DFT results

A carbon-on-nitrogen substitution next to the nitrogen vacancy (CN–VN) in c-boron nitride (charge +1, spin 1/2, about Cs symmetry, nucleus: B with 4 N at 1.55 to 1.60 Å, 2.41 Å from the atom with the most spin) was studied in r²SCAN on HSE06 geometries, where its ¹¹B nuclear quadrupole coupling eQV_zz/h equals 0.67 MHz and its atomic spin population (Voronoi partitioning) equals 0.007 electrons.